Formula; Symmetry; System; Theory; Remark; Surface energy per unit area [J m⁻²]
monoclinic ZrTiGeSi3(1 0 0); C2, #5; 8.7 Å thick film; r²SCAN; -; 1.51
tetragonal Ca-Mg compound Ca4Mg(0 0 1); I4/m, #87; 10.0 Å thick film; LDA; doubtful: it includes the strain energy of another functional's geometry; 0.61
tetragonal Zr-Rh-Zn compound Zr5RhZn4(1 1 0); P4/mmm, #123; 4.7 Å thick film; r²SCAN; -; 1.78
CsTlO2; R-3m; (11-20) surface, 3.5 Å film; HSE06; -; 0.08
rhombohedral HgGaSbTe(11-20); R3m, #160; 11.1 Å thick film; r2SCAN+D3(BJ); -; 0.42
tetragonal Zn-Al compound ZnAl3(1 1 0); P4/mmm, #123; 8.0 Å thick film; r2SCAN+D3(BJ)-ATM; -; 1.23
orthorhombic zirconium gold boride (Zr2AuB2); Cmmm, #65; (1 1 0) facet, 6.1 Å thick film; r²SCAN; -; 2.63
trigonal Mg-Pt-Ag compound Mg6PtAg2(10-10); P-3m1, #164; 12.2 Å thick film; HSE06; doubtful: it includes the strain energy of another functional's geometry; 0.90
Be2SeTe; I-42d; (110) surface, 11.4 Å film; HSE06; -; 0.46
rhombohedral yttrium scandium selenide (YScSe2); R3m, #160; (11-20) facet, 3.8 Å thick film; LDA; doubtful: it includes the strain energy of another functional's geometry; 1.00
tetragonal Au-Ag-Zn compound Au2AgZn(1 1 0); P4/mmm, #123; 10.4 Å thick film; r²SCAN; -; 0.94
1T-PdSe2; P-3m1; (11-20) surface, 3.8 Å film; HSE06; doubtful: it includes the strain energy of another functional's geometry; 0.26